According to DFT-PBEsol, a (11-20) film of GdCuO2 (ca. 7 Å thick, in the ordered crystal's own setting, outermost Gd sites occupied by Ga) has an E_vac − E_CBM of 3.76 eV.

According to r2SCAN+SOC, the (010) surface of Sc2GaAlN4 (space group C2/m) (6.1 Å film) has an E_vac − E_CBM of 2.30 eV.

At the TASK level, a sheet of ScTaO4 (space group P2/m) (1 layer) shows an E_vac − E_CBM of 3.58 eV.

At the r2SCAN+D3(BJ) level, a sheet of W2S3Te (space group C2/m) (1-layer) (remark: doubtful) shows an E_vac − E_CBM of 4.31 eV.

At the DFT-PBEsol level, the RbI3(010) surface (space group Pnma) (13.1 Å thin film) shows an E_vac − E_CBM of 3.95 eV.

According to DFT-r2SCAN, the CsHgBrI2(010) surface (space group P21/m) (10.1 Å thin film) has an E_vac − E_CBM of 3.74 eV.

At the DFT-PBEsol level, the (11-20) surface of ZnAlAsSe (space group R3m) (8.0 Å film) shows an E_vac − E_CBM of 3.84 eV.

At the DFT-r2SCAN level, a (010) film of Sr2ScSbO6 (roughly 11 angstroms thick) shows an E_vac − E_CBM of 3.48 eV.

At the HISS level, the InAl4N5(100) surface (space group I-4) (14.2 Å thin film) shows an E_vac − E_CBM of 4.33 eV.

At the DFT-HSE06 level, Al substituting for Ge in a sheet of GeSe (6.25% Al) (remark: doubtful) shows an E_vac − E_CBM of 3.32 eV.

According to DFT-HSE06, the InNiO3(11-20) surface (space group R3c) (10.4 Å thin film) has an E_vac − E_CBM of 6.33 eV.

At the DFT-r2SCAN level, the TlHgCl3(001) surface (space group Pnma) (13.9 Å thin film) shows an E_vac − E_CBM of 3.47 eV.

At the DFT (LDA) level, the orthorhombic CaZrO3(001) surface (11.1 Å thin film) shows an E_vac − E_CBM of 2.39 eV.

At the HISS level, the Ga2PBi(110) surface (space group I-42d) (10.4 Å thin film) shows an E_vac − E_CBM of 3.89 eV.

According to optB86b-vdW, Te substituting for Se in a sheet of Th2S2SeH2 (1 in 4) has an E_vac − E_CBM of 4.51 eV.

According to BEEF-vdW, the Bi4S3Se3(110) surface (space group Pmc21) (7.8 Å thin film) has an E_vac − E_CBM of 4.41 eV.